Simulation summary

We ran HSE06 ΔSCF on r2SCAN+rVV10 geometries on an O atom (in CH2O2; bonded to C, and to Si of the surface) of reacted HCOOH (inserted into a surface Si-Si bond) on Si(100)-(2×1), with one Cl on each dimer atom (coverage 0.85 per nm²) (remark: not checked against measurements; other products may be lower) and found that its core-level O 1s binding-energy shift (relative to O bonded to C in gaseous HCOOH) is -1.53 eV.

When an O atom (neighbours Zn at 2.00 Å (which has 3 O), Zn at 2.02 Å (5 O), In at 2.06 Å (5 O), In at 2.14 Å (5 O); 2.75 Å from the defect) at an O vacancy holding one H (charge +1; as H on metal; the missing O was bonded to 3 In and 1 Zn; nearest metals Zn at 1.9 Å, In at 2.2 Å, In at 2.6 Å, In at 2.7 Å and Zn at 2.7 Å) in a-In-Zn-O (cation ratio In:Zn = 1:1) is calculated with HSE06 ΔSCF on r2SCAN geometries (remark: not checked against measurements; a learned potential made the glass; without the cell's charged background, about 0.2 eV higher per unit of positive charge), the core-level O 1s binding-energy shift (relative to its element's mean in the defect-free film) is 0.31 eV.

When an O atom (neighbours Ga at 1.91 Å (which has 5 O), In at 2.22 Å (5 O), In at 2.24 Å (5 O), In at 2.26 Å (5 O); 2.45 Å from the defect) at an O vacancy holding one H (charge +1; as H on metal; the missing O was bonded to 3 In and 1 Ga; nearest metals Ga at 1.9 Å, In at 2.5 Å, In at 2.5 Å, In at 2.6 Å and Ga at 3.3 Å) in amorphous InGaZnO4 of low density (5.53 g/cm³) is calculated with HSE06 ΔSCF on r2SCAN geometries (remark: not checked against measurements; a learned potential made the glass; without the cell's charged background, about 0.2 eV higher per unit of positive charge), the core-level O 1s binding-energy shift (relative to its element's mean in the defect-free film) is 0.42 eV.

When an O atom (in C4H12HfO4; bonded to C and Hf, and to Si of the surface) of reacted Hf(OMe)4 (turned into C4H12FHfO4 (with F from the slab, on Si)) on β-Si3N4(0001) with 6.0 F and 6.0 NH per nm² (coverage 0.67 per nm²) is calculated with r2SCAN ΔSCF on r2SCAN+rVV10 geometries (remark: not checked against measurements; other products may be lower), the core-level O 1s binding-energy shift (relative to O bonded to C and Hf in gaseous Hf(OMe)4) is 1.37 eV, the initial-state part of the O 1s shift (relative to O bonded to C and Hf in gaseous Hf(OMe)4) is 2.25 eV and the final-state (screening) part of the O 1s shift (relative to O bonded to C and Hf in gaseous Hf(OMe)4) is -0.88 eV.